DFT results

compound  space group  system  method  remark  result
NbS₃-HP  P2₁/m  -  r2SCAN+rVV10  -  rigidity modulus 31 GPa; Young's modulus 75 GPa
AgTe₃  Im3̄m  -  r2SCAN+rVV10  -  rigidity modulus 24 GPa; Young's modulus 62 GPa
Ti₂CSb  P6₃/mmc  -  r2SCAN  -  density 6.38 g/cm³; energy above the convex hull of competing phases 8 meV atom⁻¹; E_coh per atom 5.65 eV/atom; DOS at the Fermi level 0.64 per eV per atom
BaPd2SnSb  P21/m  (103) surface  r2SCAN  -  surface energy σ 0.73 J/m²
BaAs₂O₆  C2/c  -  r2SCAN  -  density 4.96 g/cm³; energy above the convex hull of competing phases 10 meV atom⁻¹; E_coh per atom 4.66 eV/atom
ZnPrCsTe₃  Cmcm  -  the study of doping limits (r2SCAN+rVV10, against HSE06's band edges)  -  EC − EF at the n-type doping limit 0.24 eV; EF − EV at the p-type doping limit -0.03 eV; higher of the two doping limits, each measured into the gap from its band edge 0.24 eV
OsSi  Pm3̄m  -  r2SCAN  -  bulk modulus K 319 GPa
Pr2WC2  P42/mnm  -  r2SCAN  -  density 9.06 g/cm³; energy above the convex hull of competing phases -30 meV atom⁻¹; DOS at the Fermi level 0.52 per eV per atom
CsAs3O8  C2/c  -  r2SCAN  -  density 4.56 g/cm³; energy above the convex hull of competing phases -50 meV atom⁻¹; E_coh per atom 4.12 eV/atom
(100)-oriented C15 Fe₂Y surface  Fd3̄m  -  r2SCAN+rVV10  -  work function Φ 3.27 eV
(114)-oriented Ru₄TaSc₃ surface  I4/mmm  -  r2SCAN  -  work function Φ 4.14 eV
Ti₅Ga₂N₃  R3̄m  -  PBEsol  -  computed bandgap energy 0.00 eV
(110)-oriented ordered Mg₀.₂₅Cd₀.₂₅Zn₀.₅S surface  I4̄2m  -  HSE06, as a correction to r2SCAN+rVV10  from the mean of two faces 0.5 eV apart  HSE06 ionization potential 6.86 eV; EA (HSE06) 3.60 eV
ordered Mg₀.₅Zn₀.₅O  Pna2₁  -  r2SCAN+rVV10  -  density 4.31 g/cm³; energy above the convex hull of competing phases 63 meV atom⁻¹; E_coh per atom 4.58 eV/atom
AlZnAsSe  Pmn2₁  -  r2SCAN+rVV10  -  density 4.53 g/cm³; energy above the convex hull of competing phases 2 meV atom⁻¹; E_coh per atom 3.51 eV/atom
(110)-oriented AlCuMgLi surface  F4̄3m  -  r2SCAN  -  work function Φ 3.80 eV
ordered Cd₀.₀₆₂₅Zn₀.₉₃₇₅O  Cm  -  B3LYP  -  average volume per atom 12.5 Å³ per atom
(110)-oriented Zr₂BN surface  P4/mmm  -  r2SCAN  -  work function Φ 3.68 eV
AgZn2BO4  I-42m  (103) surface  the study of adsorption in HSE06+D4 (starting from r2SCAN+rVV10's structures)  -  CO adsorption energy (HSE06+D4) -1.35 eV
Ti6Nb17MoO36  P1  -  r2SCAN+U  -  rigidity modulus 79 GPa; Young's modulus 205 GPa
NiP4O11  P-1  -  r2SCAN+U  -  bulk modulus K 40 GPa
(112)-oriented ZnNi₂Tb₂ surface  Immm  spin-unpolarized  PBEsol  -  work function Φ 3.45 eV
Ba4Hf3O10  I4/mmm  neutral O vacancy  r2SCAN  -  net magnetic moment of the vacancy supercell relative to the pristine supercell 0.00 Bohr magnetons
(101̄4)-oriented Al₁₅Ca₂Ba₂ surface  R3̄m  -  PBEsol  -  surface energy σ 0.76 J/m²